{"compound": "Cu", "space_group": "Fm-3m", "system": "ordered substitutional alloy with Ge occupying 1/16 of the Cu sites, neutral Im-3m Cu15Ge cell, [110] uniaxial tensile loading, all other stresses relaxed to zero", "method": "DFT (r2SCAN)", "ε_trans (⊥ load, ⊥ [001]) at ε_axial = +8.8% [%]": 2.2, "ε_trans (⊥ load, ⊥ [001]) at ε_axial = +10% [%]": 2.9}
{"compound": "zinc-blende GaP", "space_group": "F-43m", "system": "Si on Ga's site next to Si on Ga's site, charge +1, spin 1/2, about C2v symmetry, nucleus: P with 1 Si at 2.27 Å and 3 Ga at 2.37 to 2.39 Å, 2.27 Å from the atom with the most spin, mean of 2 alike", "method": "DD-PBE0 on HSE06 geometries", "N↑ − N↓ in the atom's Voronoi cell [electrons]": 0.071}
{"compound": "cubic ordered In0.25Al0.75As", "space_group": "P-43m", "system": "Bi dopant on an In site, ordered phase of the alloy", "method": "DFT (r2SCAN)", "QTAIM charge of the Bi atom with the defect in the +2 charge state [e]": 0.61, "QTAIM charge of the Bi atom with the defect in the +1 charge state [e]": 0.66, "QTAIM charge of the Bi atom with the defect in the 0 charge state [e]": 0.70}
{"compound": "substitutional antimony on an zirconium site in a-Ru50Zr50", "system": "averaged over the different sites", "method": "DFT (r2SCAN)", "remark": "not checked against measurements; a learned potential made the glass; only 1 site gave a value", "E_sub with μ_Sb and μ_Zr set to the bulk elements [eV]": 0.65}
{"compound": "La-doped tetragonal HfO2 (P42/nmc, 12.5% cation substitution, 3.12% of O sites vacant for charge compensation) with dopants sequentially filling adjacent cation planes perpendicular to the b axis of the polar phase", "system": "variable-cell relaxation to zero stress, Hf28La4O62 supercell", "method": "DFT-PBEsol", "remark": "not checked against measurements; the tetragonal cell is distorted, and is tetragonal only on average", "one third of the trace of the optical dielectric tensor": 5.12}
{"compound": "4H-SiC", "system": "P dopant on a Si site complexed with antisite C on the Si sublattice, Si_k–Si_k site pair, M(q = 0) = 1 μ_B, M(q = -1) = 0 μ_B", "method": "DD-r2SCAN", "remark": "one charge is never the lowest (negative U); from an extrapolated curve; such barriers missed their lab check, and real ones can be far lower", "hole capture barrier Eb (classical, CCD, initial charge state q = -1) [eV]": 1.30}
{"compound": "the third transition state in the aqueous cleavage of the Ge-O bond of Ge(OH)3-OSiH3 (a cluster model of SiGe's oxide) by H3PO4", "system": "4 further explicit waters, etchant at 1 mol/L, associative path; at this point: Ge-O breaks", "method": "B3LYP-D4/C-PCM", "Ge(central)–O(leaving) bond length [Å]": 2.454, "magnitude of the imaginary wavenumber [cm-1]": 98}
{"compound": "InAlP2:Cd (P-4m2, 12.5% of Al sites, [Cd] = 1.4×10²¹ cm⁻³)", "system": "ordered-alloy model without spin-orbit coupling, periodic arrangement of neutral dopant atoms, undoped bulk r2SCAN cell dimensions", "method": "DFT (r2SCAN)", "remark": "not checked against measurements; the band is ill-defined at some k-points; the mass is rough, as the band is strongly mixed", "doped-to-undoped band velocity ratio at the Fermi surface, corrected for supercell band folding": 1.03}